Calculated properties

2H-NbLiS₂, carriers: both | a calculation of masses (PBEsol's bands fitted to HSE06's, with spin-orbit coupling only for holes) | electron mass in HSE06, in the lightest direction: 0.44 mₑ | electron mass in HSE06, in the heaviest direction: 0.65 mₑ | density-of-states mass of the electrons in HSE06: 1.82 mₑ | assured density-of-states mass of the electrons in HSE06: 1.82 mₑ | complexity factor of the electrons in HSE06: 5.9 | assured complexity factor of the electrons in HSE06: 5.9